Computed values

| Crystal | Case | Theory | Remark | Site-averaged aa component of the Al Born effective charge tensor [e] | Mean Al BEC along b [e] | Mean cc component of the Born effective charge tensor of Al [e] | Site-averaged aa component of the Ti Born effective charge tensor [e] | Mean Ti BEC along b [e] | Mean cc component of the Born effective charge tensor of Ti [e] |
|---|---|---|---|---|---|---|---|---|---|
| rutile TiO2 with 2 Ti replaced by Al and 1 oxygen vacancy in a supercell of 8 formula units | (001) film, biaxial strain ε = +2%, minimum-energy configuration among those sampled, Cm space group, ideal rutile coordinates with a ≤ b | PBEsol on r2SCAN+rVV10 geometries | not checked against measurements | 3.44 | 3.44 | 3.53 | 4.97 | 4.97 | 6.36 |
| rutile TiO2 with 2 Ti replaced by Al and 1 oxygen vacancy in a supercell of 16 formula units | film orientation: (101), strain: 50% of that for lattice match to RuO2, configuration: lowest-energy found, space group: P1, axes: ideal rutile | PBEsol on r2SCAN+rVV10 geometries | not checked against measurements; the rutile cell can't hold a distortion that may lower it; for one orientation of the dopants | 3.94 | 3.90 | 3.46 | 5.58 | 5.48 | 7.11 |